According to DFT-LDA, a corundum-type Ga₂O₃(0001) slab (thickness t = 9.0 Å) (remark: doubtful: it includes the strain energy of another functional's geometry) has a γ_surf of 1.87 J m⁻².
At the GGA-PBE level, a Pb₄SiGe(101) slab (space group No. 123) (thickness t = 16.6 Å) shows a γ_surf of 0.36 J m⁻².
According to DFT-LDA, a CuCo₉(010) slab (space group No. 38) (thickness t = 12.5 Å) (remark: doubtful: it includes the strain energy of another functional's geometry) has a γ_surf of 3.85 J m⁻².
When Pd (fcc, Fm-3m) is measured, the mean surface energy is 2.1 J/m². According to GGA-PBEsol, a Pd(111) slab (space group No. 225) (thickness t = 17.9 Å) has a γ_surf of 1.65 J m⁻².
Measurements on ZnSe (F-43m) find a surface energy of 0.6 J/m² ((110) face, fracture energy, fracture experiments). At the r²SCAN level, a 2H-ZnSe(11-20) slab (thickness t = 6.1 Å) shows a γ_surf of 0.41 J m⁻².
At the RPBE+D3 level, the (100) surface of La2BiO2 (space group I4/mmm) (6.1 Å film) (remark: doubtful: it includes the strain energy of another functional's geometry) shows a γ_surf of 0.89 J m⁻².
According to GGA-PBEsol, the (111) surface of auricupride (Cu₃Au) (thickness t = 8.6 Å) has a γ_surf of 1.39 J m⁻².
According to DFT-LDA, a fluorite-type NiSi₂(110) slab (thickness t = 7.7 Å) (remark: doubtful: it includes the strain energy of another functional's geometry) has a γ_surf of 1.52 J m⁻².
At the GGA-PBEsol level, a NiAs-type VP(10-10) slab (space group No. 194) (thickness t = 5.4 Å) shows a γ_surf of 1.87 J m⁻².
According to PET-MAD-S 1.6 (machine-learned potential), a Pt₂GeSi(010) slab (space group No. 26) (thickness t = 18.3 Å) has a γ_surf of 1.79 J m⁻².
According to SevenNet-l3i5 (machine-learned potential), a WVZrC₂(11-20) slab (space group No. 160) (thickness t = 9.3 Å) has a γ_surf of 3.12 J m⁻².
According to PET-OMat-S (machine-learned potential), an In₃Ni₂(0001) slab (space group No. 164) (thickness t = 10.6 Å) has a γ_surf of 0.94 J m⁻².